tetragonal Sc2FeRuCo4C2 (I4/mmm, No. 139) by PBEsol → energy of mixing from ScRuCo2C and ScFeCo2C in the P4/mmm structure 1.982 meV/atom, Poisson's ratio (Hill average) 0.277, longitudinal speed of sound in a polycrystal 7.285 km/s, transverse speed of sound in a polycrystal 4.045 km/s, elastic Debye temperature 601.0 K